DFT results

At the r2SCAN level, rhombohedral KSmO$_{2}$ in R$\bar{3}$m shows an energy of formation of -2.9 eV/atom.
At the r²SCAN+rVV10 level, rhombohedral MgSb$_{2}$Te$_{4}$ in R$\bar{3}$m shows an energy of formation of -0.4 eV/atom.
According to r2SCAN, orthorhombic Lu$_{2}$Te$_{3}$ in Fddd has an energy of formation of -1.6 eV/atom.
According to r2SCAN, cubic Tm$_{4}$Ir$_{7}$Ge$_{6}$ in Im$\bar{3}$m has an energy of formation of -1.0 eV/atom.
At the r2SCAN level, Hf2Cr2C3 in C2/m shows an energy of formation of -0.6 eV/atom.
At the r²SCAN+D4 level, 1T-HfS$_{2}$ shows an energy of formation of -1.8 eV/atom.
According to HSE06, monoclinic Na$_{2}$TeO$_{3}$ in P2$_{1}$/c has an energy of formation of -1.5 eV/atom. In the lab, it shows a formation enthalpy of -1003 kJ/mol.
At the HSE06+D3 level, tetragonal SnTe$_{2}$ in I$\bar{4}$2d shows an energy of formation of -0.1 eV/atom.
At the r2SCAN level, orthorhombic Sr$_{2}$AgCoN$_{2}$ in Pmmm shows an energy of formation of -0.5 eV/atom.
According to HSE06, monoclinic LuSbO$_{4}$ in P2$_{1}$/c has an energy of formation of -2.4 eV/atom.
At the r²SCAN+rVV10 level, orthorhombic HgGeS in Pmmn shows an energy of formation of -0.1 eV/atom.
At the r2SCAN level, tetragonal La$_{2}$Cu$_{2}$Sn in P4/mbm shows an energy of formation of -0.5 eV/atom.
At the r2SCAN level, orthorhombic Mo$_{3}$Cr$_{2}$MnB$_{4}$ in Amm2 shows an energy of formation of -0.4 eV/atom.
At the r2SCAN level, orthorhombic YPtAl in Pnma shows an energy of formation of -1.2 eV/atom.
At the r²SCAN+rVV10 level, tetragonal Pb$_{3}$GeS$_{4}$ in I4/mmm shows an energy of formation of -0.5 eV/atom.
At the HSE06 level, monoclinic GaNbO$_{4}$ in C2/m shows an energy of formation of -2.4 eV/atom.
At the r2SCAN level, trigonal Sr$_{2}$Ga$_{3}$Sn in P3m1 shows an energy of formation of -0.6 eV/atom.
At the r2SCAN level, LaMnFeSi2 in P4/nmm shows an energy of formation of -0.6 eV/atom.
According to r2SCAN, monoclinic CaMn$_{3}$Al$_{9}$ in C2/m has an energy of formation of -0.3 eV/atom.
According to r2SCAN, tetragonal TcCoGe$_{4}$ in I4/mcm has an energy of formation of 0.1 eV/atom.
At the r2SCAN level, HgSnS3 in C2221 shows an energy of formation of -0.3 eV/atom.
At the r²SCAN+rVV10 level, orthorhombic CsDyZnTe$_{3}$ in Cmcm shows an energy of formation of -1.3 eV/atom.
At the HSE06 level, tetragonal Pb$_{2}$PtO$_{4}$ in P4$_{2}$/mbc shows an energy of formation of -0.9 eV/atom.
According to r²SCAN+rVV10, hexagonal Sc$_{6}$CoSb$_{2}$ in P$\bar{6}$2m has an energy of formation of -0.7 eV/atom.